DFT results

* Ca2SiS4 (P21/m): hybrid DFT (HSE06) heat of formation -1.61 eV atom⁻¹
* IrCo6Ti5 (Cmmm), on the lattice of IrCo6Ni5: DFT (r2SCAN) computed E_g 0.00 eV
* tantalum cobalt germanide (Ta3Co4Ge4) (Immm, No. 71): DFT (r2SCAN) heat of formation -0.24 eV atom⁻¹
* Sc2Ga3 intermetallic (Immm, No. 71): PET-MAD-S 1.6 (machine-learned potential) lowest Γ-point phonon frequency excluding acoustic modes (imaginary reported as negative) 77.24 1/cm
* tungsten aluminum oxide (WAlO4) (Cmmm, No. 65): DFT (r2SCAN) lattice parameter a 6.333 Å, b-axis lattice constant 6.635 Å, length of lattice vector c 2.827 Å, density 7.682 g/cm3, average nearest-neighbour interatomic distance 1.896 Å, smallest first-neighbour distance of aluminum 1.894 Å; vs experimental value: WAlO4 (C2/m): density = 7.69 g/cm³ (single crystal)
* GaAl5N5Sb (P3m1, No. 156), +1.5% biaxial strain parallel to (0001): r²SCAN+rVV10 perpendicular strain ε_⊥ along the (0001) normal -0.633 %
* zinc hafnium fluoride (ZnHfF6) (P-31c, No. 163): DFT (PBEsol) Voigt–Reuss–Hill shear modulus 26.68 GPa, Young's modulus E in the Hill approximation 58.75 GPa, elastic constant C11 43.02 GPa, elastic constant C12 2.98 GPa, elastic constant C13 16.08 GPa
* C2H3P (Cmc21), at 1.5 GPa: HSE06+D3 maximum distance from P to its first-shell neighbors 1.537 Å, (V − V_0)/V_0 -16.68 %
* scandium indium telluride (ScInTe2) (R-3m, No. 166): MACE-MPA-0 (machine-learned potential) lowest Γ-point phonon frequency excluding acoustic modes (imaginary reported as negative) 45.70 1/cm
* cesium zinc bismuth bromide (CsZnBiBr6) (P-31c, No. 163): hybrid DFT (HSE06) computed E_g (direct) 4.465 eV, reciprocal of the direction-averaged inverse hole effective mass 6.076 m₀
* Sc6InGaAl4N12 (Cm, No. 8): PET-OMAD-S+D3(BJ) (machine-learned potential) atomic volume 12.5 A^3/atom
* neptunium silicide (NpSi3) (P4/mmm, No. 123), +2.4% biaxial strain parallel to (001): OFR2 computed E_g 0.00 eV